| Formula | Space group | System | Functional | Result |
|---|---|---|---|---|
| trigonal InSiCN | #156 | - | MVS | mean electron effective mass 0.25 electron masses |
| tetragonal Rb₅AuO₂Te | #123 | in the Rb₅AgO₂Te lattice | PBEsol | lowest optical phonon at the zone centre (negative if imaginary) 43.61 cm⁻¹ |
| orthorhombic Ta₃P₅ | #63 | +3% biaxial strain parallel to (010), zero out-of-plane strain | HSE06 | density of states within about 0.4 eV of the Fermi level 0.391 states/eV per atom; energy relative to the unstrained cell 20.57 meV/atom; mean in-plane stress, positive in tension 5.495 GPa |
| Sr2GeSiN4 | I-4 | - | PBEsol | elastic constant C13 93.81 GPa; elastic constant C33 125.4 GPa; elastic constant C44 83.80 GPa; Poisson's ratio (Hill average) 0.278; longitudinal speed of sound in a polycrystal 6.497 km/s; transverse speed of sound in a polycrystal 3.601 km/s |
| rhombohedral ZnBi₂ZrO₆ | #146 | - | evGW@r2SCAN | calculated smallest direct gap 4.650 eV |
| MgZnO2 | P4/nmm | +3% uniaxial strain along [100], other dimensions held | PET-OMAD-S (machine-learned potential) | energy relative to the unstrained cell 7.648 meV/atom; uniaxial stress, positive in tension 8.079 GPa |
| monoclinic Sc₂C₃N₆ | #12 | - | AM05 | calculated band gap 1.75 eV |
| MgO | F-43m | - | SG4 | energy relative to the P63/mmc structure 85.87 meV/atom |